Computed values

Fe2MgO9Sr3 (space group P-3m1, No. 164) (-4.5% biaxial strain in the (0001) plane) was studied in MACE-MPA-0 (machine-learned potential), where its energy relative to the unstrained structure equals 39.23 meV per atom and its direction-averaged in-plane stress σ_ip (positive for tension) equals -12.20 GPa.
Within LDA, Co7W (space group Fm-3m, No. 225) (+2% biaxial strain in the (001) plane, other dimensions held) is found to have an energy relative to the unstrained structure of 14.30 meV per atom and a direction-averaged in-plane stress σ_ip (positive for tension) of 10.65 GPa.
HfMn4W (space group F-43m, No. 216) (+3% uniaxial strain along [111]) was studied in PBEsol, where its energy relative to the unstrained structure equals 9.741 meV per atom and its uniaxial stress σ (positive in tension) equals 7.906 GPa.
Within MACE-MPA-0 (machine-learned potential), Mo6NbTaTi (space group P312, No. 149) (+1.5% biaxial strain in the (0001) plane, other dimensions held) is found to have an energy relative to the unstrained structure of 12.77 meV per atom and a direction-averaged in-plane stress σ_ip (positive for tension) of 8.090 GPa.
Hf2Pt2S3Se5 (space group P3m1) (+1% uniaxial strain along [1-100]) was studied in r²SCAN+D3(BJ), where its energy relative to the unstrained structure equals 0.902 meV per atom and its uniaxial stress σ (positive in tension) equals 1.350 GPa.
Within PBEsol+D3(BJ), strontium tin oxide (space group Imma, No. 74) (+1.2% uniaxial strain along [010]) is found to have an energy relative to the unstrained structure of 1.268 meV per atom and a uniaxial stress σ (positive in tension) of 2.521 GPa.
Within PET-OMat-S (machine-learned potential), BaCuH6Ti (space group F-43m, No. 216) (+0.5% uniaxial strain along [111]) is found to have an energy relative to the unstrained structure of 0.086 meV per atom and a uniaxial stress σ (positive in tension) of 0.426 GPa.
AlCd4Hf5 (space group P4/mmm, No. 123) (+1% biaxial strain in the (001) plane) was studied in HSE06 (remark: doubtful), where its energy relative to the unstrained structure equals 1.094 meV per atom.